Computed values

DFT (r2SCAN) run on monoclinic AuPdF6 [P21/c] finished: electron effective mass m_e* along the a direction = 2.7 m_0, m_e* along b = 2.8 m_0
r2SCAN+rVV10 run on C14H15NO4 [C2/c] finished: m_e* along b = 2.2 m_0, electron effective mass m_e* at 2° from c = 2.8 m_0, conduction-band effective mass 2° off the bc-plane normal = 41 m_0
r2SCAN+U run on orthorhombic NiLiGeO4 [Imma] finished: m_e* along b = 1.6 m_0, electron effective mass m_e* along the a direction = 2.7 m_0, electron effective mass along [001] = 2.9 m_0
r2SCAN+rVV10 run on monoclinic PuCu2Rb2Se4 [C2/m] finished: electron effective mass in a direction tilted 2 degrees from the a axis = 2.2 m_0, m_e* along b = 16 m_0, electron effective mass m_e* at 2° from the (001) normal = 30 m_0
DFT (r2SCAN) run on Rb4SiO4 [C2/c] finished: electron effective mass m_e* at 7° from c = 0.48 m_0, effective mass of electrons in the plane perpendicular to that direction = 0.46 m_0
DFT (r2SCAN) run on NiAl2S4 [P4122] finished: in-plane electron effective mass m*_ab = 7.4 m_0, electron effective mass along [001] = 3.0 m_0
r2SCAN+rVV10 run on rhombohedral CmHI2 [R3m] finished: in-plane electron effective mass m*_ab = 37 m_0
r2SCAN+U run on monoclinic MnRb3O4 [C2] finished: conduction-band effective mass 6° off the bc-plane normal = 6.1 m_0, m_e* along b = 6.8 m_0, electron effective mass m_e* at 6° from c = 9.8 m_0